DFT results

Q: What does vdW-DF-cx give for Al2SeSCl2 [P-1] (remark: doubtful: it includes the strain energy of another functional's geometry)?
A: The ΔE$_{mix}$ vs. C2/m AlSCl and C2/m AlSeCl is 0.801 meV/atom.